- Cs2CeAg2Te4 [#12]: r²SCAN+rVV10 average volume of cesium atoms by Bader partitioning 38.8 Å3, average volume of silver atoms by Bader partitioning 22.5 Å3, average volume of cerium atoms by Bader partitioning 21.3 Å3, average volume of tellurium atoms by Bader partitioning 43.2 Å3
- In2Te5(I): r²SCAN+rVV10 elastic modulus c44 8.5 GPa, elastic modulus c55 8.3 GPa, elastic modulus c66 12.2 GPa, elastic modulus c15 3.2 GPa, elastic modulus c25 1.1 GPa, elastic modulus c35 1.0 GPa
- RhF4 [#43]: DFT (r2SCAN) CBM effective mass 5.80 m₀
- RaSr2OsO6(O2) [#10]: r²SCAN shifted to the HSE06 gap RI at 589 nm (along b) 2.42, refractive index at 589 nm normal to the ab plane 2.61, refractive index at 589 nm for light polarized along a 3.04
- BaAcO2Br [I4mm]: r²SCAN+rVV10 splitting of the top two valence bands 0.08 eV
- NaCl-type DyAs: DFT (r2SCAN) plasma energy 2.04 eV, rms Fermi velocity ⟨v_F²⟩^(1/2) 6.84 ×10⁵ m/s, ρ0λ product 82.6 ×10⁻¹⁶ Ω m²
- YSc2PuO8 [#65]: r²SCAN shifted to the HSE06 gap long-wavelength refractive index 2.25, electronic contribution to the dielectric constant 5.04, optical constant n at 589 nm 2.40, static electronic birefringence 0.138, Δn at 589 nm 0.169, photon energy at which the direct absorption coefficient reaches 1 μm⁻¹ 2.73 eV
- Y8CoSn2 [#12]: DFT (r2SCAN) formation energy -0.3 eV/atom
- Y4MnGa12 [Im-3m]: DFT (r2SCAN) log-log slope of magnetic moment versus volume 1.17, bulk modulus (K) 79.9 GPa
- YCu2Sn2 [#12]: DFT (r2SCAN) mean net atomic charge of Y from Bader analysis 1.70 e, mean net atomic charge of Cu from Bader analysis -0.47 e, mean net atomic charge of Sn from Bader analysis -0.38 e
- NpCl5 [#87]: r²SCAN+rVV10 abs(m_spin) on Np (SOC) 1.94 μ_B
- Mg2AgGa7 [#115]: DFT (r2SCAN) Re εr at 633 nm wavelength -11, ε2 at 633 nm 38